[r²SCAN] B20 CoSi (No. 198): α_V/3 at 300 K (r2SCAN, full QHA) = 9.0 10⁻⁶/K, proportion of the positive part of the thermal expansion coefficient α at 300 K cancelled by phonons with Grüneisen parameter γ < 0, from the r2SCAN functional = 0.0 %; vs lab value: linear thermal expansion coefficient = 11.1 10⁻⁶/K (293 to 1073 K)
[r²SCAN] calcite-type AlBO3 (R-3c): α_V/3 at 300 K (r2SCAN, full QHA) = 5.4 10⁻⁶/K, degree of cancellation of the positive CTE contribution by negative thermal expansion (NTE) modes at T = 300 K, calculated with r2SCAN = 0.0 %
[r²SCAN] IrSbS (No. 29): α_V/3 at 300 K (r2SCAN, full QHA) = 6.7 10⁻⁶/K, proportion of the positive part of the thermal expansion coefficient α at 300 K cancelled by phonons with Grüneisen parameter γ < 0, from the r2SCAN functional = 0.0 %
[r2SCAN, fully quasi-harmonic] Ti2BC (No. 164): α_V/3 at 300 K (r2SCAN, full QHA) = 5.0 10⁻⁶/K
[r²SCAN] PbTl2Sb (No. 129): α_V/3 at 300 K (r2SCAN, full QHA) = 46.3 10⁻⁶/K, proportion of the positive part of the thermal expansion coefficient α at 300 K cancelled by phonons with Grüneisen parameter γ < 0, from the r2SCAN functional = 0.0 %, adiabatic temperature rise per unit pressure at 300 K from r2SCAN = 21.1 K/GPa
[r2SCAN, fully quasi-harmonic] Ba2H3Br (No. 164): α_V/3 at 300 K (r2SCAN, full QHA) = 28.2 10⁻⁶/K
[r²SCAN] perovskite MnHoO3: α_V/3 at 300 K (r2SCAN, full QHA) = 8.9 10⁻⁶/K, proportion of the positive part of the thermal expansion coefficient α at 300 K cancelled by phonons with Grüneisen parameter γ < 0, from the r2SCAN functional = 0.0 %
[r²SCAN] Sn3Si (No. 216): α_V/3 at 300 K (r2SCAN, full QHA) = 6.1 10⁻⁶/K, proportion of the positive part of the thermal expansion coefficient α at 300 K cancelled by phonons with Grüneisen parameter γ < 0, from the r2SCAN functional = 17 %, classical-limit thermal pressure coefficient (r2SCAN) = 0.94 MPa/K